First-principles data

r²SCAN gives the Ga-N pair (Ga$_{\mathrm{As}}$–N$_{\mathrm{As}}$) in GaAs (charge -2) (remark: such values missed their lab check; one k-point can split like atoms by about 0.3 eV) an As 3d binding-energy shift from the defect-free crystal in the initial-state approximation (average of 2 atoms 3.4 Å from the defect center) of -0.57 eV, an As 3d binding energy shift relative to defect-free bulk in the initial-state approximation (single atom 4.3 Å from the defect centre) of -0.35 eV, an As 3d binding energy shift relative to defect-free bulk in the initial-state approximation (single atom 4.5 Å from the defect centre) of -0.56 eV, an As 3d binding-energy shift from the defect-free crystal in the initial-state approximation (average of 4 atoms 5.1 Å from the defect center) of -0.31 eV and an As 3d binding energy shift relative to defect-free bulk in the initial-state approximation (single atom 5.8 Å from the defect centre) of -0.30 eV.

optB88-vdW//rev-vdW-DF2 predicts that Ti(CH$_3$)Cl$_3$* → Ti(CH$_2$)Cl$_3$* + H* on Si/Ti-terminated Ti$_5$Si$_3$(0001) (remark: this method puts whole depositions too far uphill; the program warned about an electronic state) has an energy change of the surface reaction, each species adsorbed on its own of -1.22 eV.

TASK on r2SCAN geometries predicts that heavily doped GaSb (F-43m) with 1.56% substitution of Sb by Ge ([Ge] = 2.7×10²⁰ cm⁻³) (periodic array of neutral dopants, at the undoped r2SCAN+rVV10 lattice, no spin-orbit coupling) (remark: the same calculation in HSE06 missed its lab check) has a calculated hole-induced band gap change in the pristine host (jellium model, equal carrier density) of 0.000 eV, an absorption-edge blueshift for the pristine host with as many holes and a uniform compensating background of 0.321 eV, a m*$_{opt}$ (undoped host + jellium, same hole concentration) of 0.293 m₀ and an unscreened plasma energy of the undoped host at the same hole concentration with a jellium background of 1.14 eV.

RPBE predicts that LuCu$_2$ [Imma, no. 74] (remark: not checked against measurements) has a ħ²ω_p² (Drude, E ∥ a) of 36.6 eV², a square of the intraband plasma energy along the b axis of 18.1 eV² and a square of the intraband plasma energy along the c axis of 17.5 eV².

rev-vdW-DF2 predicts that the dissociation of adsorbed N$_2$O into adsorbed NO and N on O-precovered Rh(111) (9.9 O atoms per nm²) (1.01 nm² cell) (remark: the barrier may be far too high, as the path may not begin at the reactant's lowest pose; the layer rearranges into a higher form than its reference, and a lower one may exist; the search may have missed a lower arrangement of the layer; the saddle is mainly another motion than the bond's breaking) has a N–N separation in the transition state of the bond undergoing scission of 1.87 Å, a magnitude of the imaginary frequency at the transition state in the rigid-slab approximation of 27 cm⁻¹, a net atomic Bader charges summed over the adsorbate in the transition state of -0.40 e and a ZPVE correction to the forward barrier height of -0.05 eV.

rev-vdW-DF2 gives the transition state for diffusion of O into the Si/Ti-terminated TiSi(210) surface (axes b < c < a, 1.0 O atoms/nm², between its most stable site on the surface and that up to 2.15 Å deep) a perpendicular height of oxygen measured from the outermost atoms of the clean surface of -0.56 Å, a nearest O–Si separation of 1.67 Å, a nearest O–Ti separation of 1.92 Å and an O Bader charge of -1.49 e.

r²SCAN gives S migration by the interstitial mechanism in ZrSi2 [Cmcm] (at rest S takes a site of Si and pushes that atom out, at the highest saddle for diffusion in three dimensions, S next to 2 Si and 4 Zr, host Si displaced off the lattice sites) a Bader charge on S of -1.53 e and a QTAIM atomic basin volume of S of 19.3 Å³.

ωB97X-D3(BJ) (ωB97X-V for some structures) gives the gas-phase oxidative addition Ru(PhEt) + SiHCl3 → RuH(SiCl3)(PhEt) (PhEt: ethylbenzene) (remark: an atom bridges the metal and another atom in the product) a change in entropy from reactants to products at 298 K and 1 bar of -191.3 J/(mol K) and a zero-point vibrational energy contribution to the heat of reaction of 7.5 kJ/mol.

r2SCAN on HSE06 geometries gives the Si-vacancy pair (Si$_{\mathrm{Hf}}$–Va$_{\mathrm{O}}$) in zircon-type HfSiO$_4$ (charge -1, spin 1/2, about C1 symmetry, nucleus: O with 2 Si at 1.66 to 1.74 Å and 1 Hf at 2.30 Å, 1.74 Å from the atom with the most spin) (remark: in a test radical the isotropic part was over 25% off the all-electron value) a ¹⁷O isotropic hyperfine coupling constant of -56.8 MHz and an axial component of the ¹⁷O hyperfine tensor, (A∥ − A$_{iso}$)/2 of -6.91 MHz.

HSE06 (partly with r2SCAN force constants) + T-matrix and Boltzmann transport predicts that Na on Ga's site in beta-Ga2O3 [C2/m] (octahedral Ga site, neutral, 1e20 defects/cm³, averaged over directions) (remark: the same calculation in r2SCAN missed its lab check; rough, as an atom is too loosely held to be harmonic) has a κ$_L$ (300 K, defect mass perturbation only) of 15.8 W/m·K and a lattice thermal conductivity at room temperature with defect scattering from force-constant changes only of 9.75 W/m·K.

rev-vdW-DF2 predicts that an ordered monolayer of the carboxylic acid C12H22O2 (R-COOH → RCOO* + ½ H2, R = undec-10-enyl) on bare Co(0001) surface (4.76 molecules per nm², 1 per cell) (remark: not checked against measurements) has a per-molecule reaction energy ΔE$_r$ (from the uncoated surface and gaseous reactant, ΔE$_r$ < 0 favorable) of -1.87 eV, a reaction energy per unit area relative to the uncoated surface and gas-phase molecules (negative = favorable) of -8.9 eV/nm² and a WF of the uncoated surface of 5.23 eV.

LAK with a full core hole on r2SCAN geometries gives the O atom (of those within 4 Å) whose 1s level changes most at an O vacancy (charge 0) in a-InGaO (In:Ga = 1:2) (remark: such values missed their lab check; a learned potential made the glass; some sites may ionize in a larger cell; some sites include a lasting rearrangement of the glass) a ΔE$_{onset}$ (O K-edge XAS, same atom with defect minus without, max over 33 sites) of 0.55 eV, a site-to-site variation in the shift of the oxygen K-edge onset (1σ, 33 sites) of 0.36 eV, an O K-edge XANES onset-energy shift relative to the defect-free host at the same atom, averaged over the 4 sites coordinated by 3 Ga of -0.16 eV, a mean shift of the O K-edge absorption onset for the 9 sites coordinated by 2 In and 1 Ga, relative to the same atom in the defect-free structure of -0.38 eV, a mean shift of the O K-edge absorption onset for the 3 sites coordinated by 2 In and 2 Ga, relative to the same atom in the defect-free structure of -0.04 eV and a mean shift of the O K-edge absorption onset for the 14 sites coordinated by 1 In and 2 Ga, relative to the same atom in the defect-free structure of -0.21 eV.